Formula & Symmetry & System & Functional & Remark & Specific surface energy [J/m2] \\
\hline
corundum-type vanadium trioxide & R-3c & (0001) facet & r2SCAN & - & 1.56 \\
Ba2OTe & P4/nmm & (001) facet & r2SCAN & - & 0.21 \\
L21 MnFe2Ge & - & (331) facet & r2SCAN & - & 1.80 \\
FeNdGe2 & P21/m & (001) facet, no spin & LDA & - & 1.31 \\
MgCu2SiTeS3 & Cm & (001) facet & r2SCAN & - & 0.36 \\
PtRhMn6 & P4/mmm & (111) facet & r2SCAN & - & 1.87 \\
Ag2GaBS4 & I-4 & (102) surface & r2SCAN & - & 0.42 \\
LaCa2GeN & P4/mmm & (001) facet & r2SCAN & - & 0.93 \\
LaAg2Zn3 & P6/mmm & (21-30) surface & r2SCAN & - & 1.08 \\
Ga6Pd4Sr & P-6m2 & (20-21) facet & r2SCAN & - & 0.96 \\
Si2BP & I-42d & (114) facet & r2SCAN & may be polar & 1.76 \\
Ta4CN & P-3m1 & (01-12) surface & r2SCAN & - & 2.31 \\